Computed values

Ta2MnPd9 (I4/mmm) (I4/mmm order with 56% unlike pairs) was studied in r²SCAN, where its volume equals 15.1 Å³ per atom.
Within OFR2, Ru2Al3 intermetallic (I4/mmm, #139) is found to have a calculated band gap of 0.00 eV.
Within GGA-PBEsol, W2LaSiGeC (P4mm, #99) is found to have a formation energy of -0.42 eV per atom.
Mg6Pb2Se4Te3S (Fmm2, #42) (-1% biaxial strain in the (001) plane) was studied in GGA-PBEsol, where its calculated band gap equals 1.16 eV.
Within GGA-PBEsol, W2Co3PtNi2 intermetallic (Pmm2, #25) (on the lattice of Fe2Co3PtNi2) is found to have a density of states within about 0.2 eV of the Fermi level of 0.811 states/eV per atom, a shear modulus (Hill average) of 150.1 GPa, a Young's modulus (Hill average) of 399.0 GPa, a Poisson's ratio (Hill average) of 0.330, a longitudinal speed of sound in a polycrystal of 6.116 km/s and a transverse speed of sound in a polycrystal of 3.084 km/s.
C4Cl3CoO4Ge (R3) was studied in PET-OMat-S+D3(BJ) (machine-learned potential), where its shear modulus (Hill average) equals 4.06 GPa, its Young's modulus (Hill average) equals 10.46 GPa, its elastic constant C11 equals 13.45 GPa, its elastic constant C12 equals 6.69 GPa, its elastic constant C13 equals 2.84 GPa and its elastic constant C33 equals 22.62 GPa.
Within GGA-PBEsol, the silver yttrium indium iodide AgYIn2I6 (R3, #146) is found to have a calculated band gap of 1.39 eV.
Within EAM (force field), WMo2Co intermetallic (R-3m, #166) (remark: doubtful: it relaxed to a cell whose proportions differ from the given one's by over 8%) is found to have a lowest optical phonon at the zone centre (negative if imaginary) of 65.83 cm⁻¹.